crystal; symmetry; system; method; remark; result
zirconium carbide; No. 225; Re diffusion via vacancies, on Zr's site, paired with a vacancy of Zr; RPBE on r2SCAN geometries; "not checked against measurements; a lower path may be missing; activation energies built on it missed their lab check"; "3D migration barrier 4.97 eV; energy of the highest solute–vacancy exchange transition state above the lowest-energy solute–vacancy pair 4.97 eV"
zirconium disilicide; No. 63; vanadium diffusion via vacancies, on Zr's site, paired with a vacancy of Zr, axes c < a < b; r2SCAN; "not checked against measurements; an upper bound; activation energies built on it missed their lab check"; "migration energy along [100] 4.47 eV; upper-bound migration barrier for diffusion in the (010) plane 4.59 eV; upper bound on the barrier to 3D long-range migration, Em 5.68 eV; energy of the highest solute–vacancy exchange transition state above the lowest-energy solute–vacancy pair 3.80 eV"
MoC; P-6m2; Zn migration by the vacancy mechanism, on Mo's site, paired with a vacancy of Mo; PBEsol on r2SCAN geometries; "not checked against measurements; activation energies built on it missed their lab check"; "barrier to migration parallel to the (001) plane 3.21 eV; upper bound on the barrier to 3D long-range migration, Em 3.97 eV; energy of the highest solute–vacancy exchange transition state above the lowest-energy solute–vacancy pair 1.59 eV"
nickel monosilicide; No. 62; Sb diffusion via vacancies, on Si's site, paired with a vacancy of Si, axes b < a < c; r2SCAN; "not checked against measurements; an upper bound; activation energies built on it missed their lab check"; "migration energy along [010] 1.51 eV; upper bound on the barrier to 3D long-range migration, Em 1.84 eV; energy of the highest solute–vacancy exchange transition state above the lowest-energy solute–vacancy pair 0.84 eV"